{"formula": "Mo2CoNiP2", "sg": "P-62m", "case": "under biaxial strain of +1% in the (0001) plane", "xc": "PBE", "density of states N(E) averaged over approximately EF ± 0.4 eV [states/eV per atom]": 0.687, "strain energy Es [meV atom⁻¹]": 3.141, "average in-plane stress (σxx + σyy)/2 (tensile > 0) [GPa]": 4.080}
{"formula": "PtPdGeSi", "sg": "Cm", "xc": "PBE", "density of states N(E) averaged over approximately EF ± 0.4 eV [states/eV per atom]": 0.260}